At the HSE06 on r2SCAN geometries level, α-Ga₂O₃ (R-3c) doped with Al on 6.25% of the Ga sites (2.6×10²¹ cm⁻³) (periodic array of neutral dopants, at the undoped r2SCAN lattice, no spin-orbit coupling) (remark: not checked against measurements) shows an rms electron–impurity matrix element times supercell volume at momentum transfer 0.86 Å⁻¹, 1.91 eV from the band edge of 26 eV Å³.
At the HSE06 on r2SCAN geometries level, GaN (P63mc) at a doping level of 1.2×10²¹ cm⁻³ (2.78% substitution of Ga by Ti) (periodic array of neutral dopants, at the undoped r2SCAN lattice, site symmetry m, no spin-orbit coupling) (remark: not checked against measurements; another form is close in energy, and other methods may prefer it) shows an rms electron–impurity matrix element times supercell volume at momentum transfer 0.61 Å⁻¹, 1.21 eV from the band edge of 32 eV Å³.